Calculated properties

* C(0001) (graphite), one impact of a neutral 14 eV Ar atom, angle to normal: 45°, impact parameters: 1.26 Å and 0.43 Å (two top-layer C atoms), slab temperature: 0 K, depth origin: topmost host atom, positive downward: r²SCAN molecular dynamics (remark: one trajectory, not a mean) instantaneous projectile kinetic energy (t = 46.8 fs) 5.82 eV, instantaneous projectile kinetic energy (t = 59.1 fs) 5.84 eV, instantaneous projectile kinetic energy (t = 71.3 fs) 5.97 eV, instantaneous projectile kinetic energy (t = 83.3 fs) 6.05 eV, instantaneous projectile kinetic energy (t = 95.3 fs) 6.09 eV, instantaneous projectile kinetic energy (t = 107.3 fs) 6.09 eV
* NO on Al/Rh-terminated RhAl(110): detailed balance with unit sticking on r²SCAN+rVV10//rev-vdW-DF2 (remark: the same calculation in rev-vdW-DF2 missed its lab check on binding energies) log10(k_des/s⁻¹) at 200 °C -0.7, log10(k_des/s⁻¹) at 300 °C 2.2, log10(k_des/s⁻¹) at 400 °C 4.3
* RuCpEt(CO)2 adsorbed on bare θ-TaN(0001), ending in Ta, coverage 1.12 per nm², intact: r²SCAN+rVV10 (remark: the surface is metastable, as it has a lower form; at best metastable, as a reacted form is lower in r2SCAN+rVV10) shortest adsorbate–surface Ru–Ta distance 2.76 Å, shortest adsorbate–surface C–Ta distance 2.06 Å, shortest adsorbate–surface O–Ta distance 2.08 Å, shortest adsorbate–surface H–Ta distance 2.00 Å, largest change in Ru-C bond length on adsorption 0.320 Å, largest change in C-O bond length on adsorption 0.286 Å
* (010) surface of fluorinated β-Ga2O3, 11.6 F atoms/nm², reaction Ga* + 3 F* + 3 SiH4(g) → Ga vacancy + GaH3(g) + 3 SiH3F(g) at a top Ga atom (originally bonded to 3 F and 2 O), 1.37 nm² surface cell: r²SCAN+rVV10 (remark: this method missed its lab check on which materials etch; the surface is metastable, as it has a lower form) overall ΔE per removed atom 3.45 eV